First-principles data

Ru [Fm-3m], (110) surface, 12.0 Å film by GGA-PBEsol → work function φ 4.49 eV [observed: Ru (hexagonal close packed, P63/mmc): work function 4.71 eV]
NiAs-type AlAs [P63/mmc], Cl substituting for As, 1 in 18 by r2SCAN meta-GGA → density of states within about 0.4 eV of the Fermi energy 0.125 states/eV per atom
Ga3Rh4Hf [P4/mmm], Zn replacing Ga (Zn_{Ga}) (site 2 of 3), substitution level 1/12 by optB88-vdW → density of states within about 0.4 eV of the Fermi energy 0.352 states/eV per atom
PdRh5Se8 [I-4m2], neutral Rh vacancy (V_{Rh}) (4-fold site), 28 atoms per supercell, pure elements as reference by PET-OMAD-S (machine-learned potential) → E_form 0.62 eV
Pd8SnAs2 [P-1], (100) surface, 8.9 Å film by r2SCAN+D3(BJ)-ATM → density of states within about 0.2 eV of the Fermi energy 0.404 states/eV per atom
AuSrSbSe3(010) [P21/m], 8.0 Å thin film by GGA-PBEsol → EA 4.06 eV
Au4Pd3TiSc [Cm] by mBEEF (remark: doubtful: it includes the strain energy of another functional's geometry) → formation energy -0.66 eV per atom
SrSi7P10 [P1], Se substituting for P (site 3 of 10), 1 in 20 by r2SCAN meta-GGA → energy of substitution 0.77 eV
Y2Rh2Au [P4/mbm], (100) surface, 10.7 Å film by TM → density of states within about 0.2 eV of the Fermi energy 0.583 states/eV per atom
Sn2VSe6 [C2/m], sheet, 2 layers thick by BEEF-vdW → work function φ 5.87 eV
BiBa4I5 [Immm], neutral I vacancy (V_{I}) (6-fold site), 30 atoms per supercell, pure elements as reference by r2SCAN+D4 → E_form 3.92 eV
RaAg2SnS4 [I222], (010) surface, 10.8 Å film by HSE06 hybrid DFT → average nearest-neighbor distance ⟨dNN⟩ 2.523 angstrom, extent of the slab's atomic coordinates along the surface normal 10.31 angstrom, shortest interatomic contact 2.391 angstrom
ScSbSe, (110) film, ca. 11 Å thick, in the ordered crystal's own setting, outermost Sc sites occupied by Y by r2SCAN meta-GGA → work function φ 3.33 eV
SrCrMn2F8 [Cmmm], (100) surface, 10.5 Å film by MS0 (remark: not the ground state) → largest local magnetic moment (spin contribution) 4.647 μB
Mg3MnN3 [P3], neutral Mn-on-Mg antisite, 42-atom cell by N12-SX → theoretical largest energy gap near the Fermi level 1.261 eV, theoretical energy gap between occupied and unoccupied states 1.261 eV, total spin moment per cell 5 μB, largest local magnetic moment (spin contribution) 3.916 μB
AlLaGeO5 [C2/c], neutral Al vacancy (V_{Al}), 48 atoms/cell by CAM-B3LYP → theoretical energy gap between occupied and unoccupied states 2.475 eV, total spin moment per cell 3 μB, largest local magnetic moment (spin contribution) 0.708 μB
RuRhTe4 [P21/c], (010) surface, 12.8 Å film by vdW-DF3-opt1 → work function φ 4.72 eV
Ba2TiO4 (dibarium titanate) [P21/c], Lu replacing Ti (Lu_{Ti}), substitution level 1/4 by HSE06 hybrid DFT → theoretical largest energy gap near the Fermi level 2.715 eV, theoretical energy gap between occupied and unoccupied states 2.414 eV, total spin moment per cell 1 μB, largest local magnetic moment (spin contribution) 0.580 μB
Pd2B [Pnnm], C replacing B (C_{B}), substitution level 1/8 by GGA-PBEsol → energy of substitution 1.87 eV
Ti2ZnN [P63/mmc], Mo substituting for Zn, 1 in 8 by HSE06 hybrid DFT → energy of substitution 1.34 eV
Cu4PtTi [F-43m], Pd replacing Pt (Pd_{Pt}), 25% Pd substitution by GGA-PBEsol → density of states within about 0.4 eV of the Fermi energy 0.512 states/eV per atom
Cu4LaP3 [P4/mmm] by GGA-PBEsol → density of states within about 0.4 eV of the Fermi energy 0.329 states/eV per atom
MgGeSbAs [I212121] by r2SCAN meta-GGA → mean atomic volume 27.8 Å³ per atom
Ti6ZrSb6(10-11) [P6/mmm], 12.9 Å thin film by r2SCAN meta-GGA → work function φ 4.07 eV
TlCs4Cl5(110) [I4], 22.7 Å thin film by HSE06 hybrid DFT → ionization potential (IP) 5.64 eV
Ru5V3 [Pbam], Hf replacing vanadium (Hf_{V}) (8-fold site), substitution level 1/12 by HSE06 hybrid DFT → density of states within about 0.4 eV of the Fermi energy 0.342 states/eV per atom
VHf4C5 [I4/mmm] by r2SCAN+SOC (remark: doubtful: it includes the strain energy of another functional's geometry) → formation energy -0.94 eV per atom
AlCu2Hf [P63/mmc] by GGA-PBEsol → mean atomic volume 14.8 Å³ per atom
Ti5TaCo4 [P4/mmm], (110) surface, 4.2 Å film by r2SCAN meta-GGA (remark: doubtful) → average nearest-neighbor distance ⟨dNN⟩ 2.397 angstrom, extent of the slab's atomic coordinates along the surface normal 2.171 angstrom, shortest interatomic contact 2.335 angstrom
Al5Ru6Nb(001) [Immm], 19.1 Å thin film by HSE06 hybrid DFT → work function φ 4.68 eV
RuO3 (ruthenium(VI) oxide) [P6322], (11-20) surface plane, 9.4 Å thin film by GGA-PBEsol → density of states within about 0.2 eV of the Fermi energy 0.497 states/eV per atom
double perovskite ReLa2LiO6, neutral O vacancy (V_{O}) (site 2 of 3), 40 atoms/cell by GGA-PBEsol → density of states within about 0.4 eV of the Fermi energy 0.352 states/eV per atom, degree of spin polarisation around EF 69.43 %, total spin moment per cell 9.993 μB, largest local magnetic moment (spin contribution) 1.224 μB